formula  system  method  remark  result
(110)-oriented SrTiO3/LaAlO3 perovskite superlattice  3 and 1 cation planes in turn, stress-free, space group Pmma  r2SCAN+rVV10  not checked against measurements  VBM O fraction 0.96; Ti weight at the conduction band minimum (CBM) 0.90; O weight at the conduction band minimum (CBM) 0.06
anatase TiO2 with 1 Bi for Ti and 1 F for O in 8 formula units  lowest arrangement found, stress-free, space group Cm  r2SCAN+rVV10  not checked against measurements; functionals give different space groups  VBM O fraction 0.75; VBM Bi fraction 0.18; VBM Ti fraction 0.06; Ti weight at the conduction band minimum (CBM) 0.98
rock-salt MgO with 4 Be for Mg in 16 formula units  one quasi-random cell, (001) film clamped to the lattice of TiN, space group P1  r2SCAN+rVV10  not checked against measurements  VBM O fraction 0.97; O weight at the conduction band minimum (CBM) 0.51; Mg weight at the conduction band minimum (CBM) 0.34; Be weight at the conduction band minimum (CBM) 0.15
rutile TiO2 codoped with 1 Mg_Ti and 2 Sb_Ti per 8 f.u.  stress-free orthorhombic cell (Imm2), most stable ordering examined  r2SCAN+rVV10  not checked against measurements  VBM O fraction 0.99; Ti weight at the conduction band minimum (CBM) 0.82; O weight at the conduction band minimum (CBM) 0.11; Sb weight at the conduction band minimum (CBM) 0.06
TiO2 in the rutile structure  pseudomorphic (101) layer, equibiaxial strain +3%, crystal symmetry P1  r2SCAN+rVV10  not checked against measurements  VBM O fraction 0.95; VBM Ti fraction 0.05; Ti weight at the conduction band minimum (CBM) 0.96
perovskite SrTiO3 with 1 Ba for Sr in 4 formula units  (111) film clamped to the lattice of SrRuO3, space group Pm  r2SCAN+rVV10  not checked against measurements; for one orientation of the dopants  VBM O fraction 0.99; Ti weight at the conduction band minimum (CBM) 0.93
(La, H) co-doped rutile TiO2 (1 Ti-site La and 1 interstitial H in 8 f.u.)  most stable configuration found, fully relaxed cell, P1 symmetry  r2SCAN+rVV10  not checked against measurements; the rutile cell is partly reconstructed  VBM O fraction 0.96; Ti weight at the conduction band minimum (CBM) 0.93; O weight at the conduction band minimum (CBM) 0.06
TiO2 in the rutile structure  (100) film strained 50% of the way to the lattice of WO2, space group Pnnm  r2SCAN+rVV10  not checked against measurements; its symmetry isn't settled  VBM O fraction 0.92; VBM Ti fraction 0.08; Ti weight at the conduction band minimum (CBM) 0.94; O weight at the conduction band minimum (CBM) 0.06
rutile-phase TiO2 containing 1 Sc in place of Ti and 1 Cl in place of O per 8 formula units  most stable ordering identified (Cm), optimized at zero stress  r2SCAN+rVV10  not checked against measurements  VBM O fraction 0.93; VBM Cl fraction 0.06; Ti weight at the conduction band minimum (CBM) 0.93; O weight at the conduction band minimum (CBM) 0.06
4-formula-unit perovskite SrTiO3 cell containing 1 Mg and 1 W in place of Ti atoms  lowest-energy arrangement identified, zero stress, space group P-1  r2SCAN+rVV10  not checked against measurements; its symmetry isn't settled  VBM O fraction 0.96; Ti weight at the conduction band minimum (CBM) 0.95
rutile TiO2 codoped with 4 Sc_Ti and 4 Ta_Ti per 8 f.u.  lowest-energy arrangement identified, zero stress, space group P-421m  r2SCAN+rVV10  not checked against measurements  VBM O fraction 1; Ta weight at the conduction band minimum (CBM) 0.67; Sc weight at the conduction band minimum (CBM) 0.23; O weight at the conduction band minimum (CBM) 0.09
rutile-phase TiO2 with 1 substitutional Ge on the Ti sublattice per 8-formula-unit supercell  epitaxial (101) film fully strained on RuO2, P-1 phase  r2SCAN+rVV10  not checked against measurements  VBM O fraction 0.98; Ti weight at the conduction band minimum (CBM) 0.92; O weight at the conduction band minimum (CBM) 0.06